Task: estimate the r2SCAN meta-GGA result for an In atom (bonded to 6 O; 3.44 Å from the defect) at interstitial H (charge +1; as a hydroxyl; nearest metals In at 2.4 Å, In at 2.4 Å, In at 3.0 Å, Ga at 3.1 Å and Ga at 3.1 Å) in amorphous In-Ga oxide (In:Ga = 2:1) (remark: such values missed their lab check, which had only other elements; a learned potential made the glass).
Answer: quadrupole coupling constant C_Q of ¹¹⁵In 147 MHz and asymmetry parameter η of the electric field gradient tensor 0.28

Task: estimate the HSE06 on r2SCAN geometries result for an In atom (neighbours O at 2.10, 2.11, 2.16, 2.25 and 2.31 Å; H at 2.02 Å; nearest metal In at 3.23 Å; 2.02 Å from the defect) at an O vacancy holding one H (charge +1; as H on metal; the missing O was bonded to 4 In; nearest metals In at 2.1 Å, In at 2.2 Å, In at 2.2 Å, In at 2.4 Å and In at 3.8 Å) in amorphous In-Zn-O with In:Zn = 5:1 (remark: such values missed their lab check, which had only other elements; a learned potential made the glass; includes a lasting rearrangement of the glass).
Answer: quadrupole coupling constant C_Q of ¹¹⁵In 160 MHz and asymmetry parameter η of the electric field gradient tensor 0.77

Q: What does r2SCAN meta-GGA give for an In atom (bonded to 5 O; 3.52 Å from the defect) at an O vacancy holding one H (charge +1; as H on metal; the missing O was bonded to 4 In; nearest metals In at 2.3 Å, In at 2.4 Å, In at 2.5 Å, In at 2.5 Å and In at 3.0 Å) in glassy In2O3 (remark: such values missed their lab check, which had only other elements; a learned potential made the glass)?
A: The quadrupole coupling constant C_Q of ¹¹⁵In is 171 MHz and the asymmetry parameter η of the electric field gradient tensor is 0.75.

Q: What does r2SCAN meta-GGA give for an In atom (bonded to 6 O at 2.12 to 2.41 Å) in amorphous In-Zn-O with In:Zn = 2:1 (pristine, quenched model 8) (remark: such values missed their lab check, which had only other elements; a learned potential made the glass; the sign means little, as η is near 1)?
A: The quadrupole coupling constant C_Q of ¹¹⁵In is -138 MHz and the asymmetry parameter η of the electric field gradient tensor is 0.99.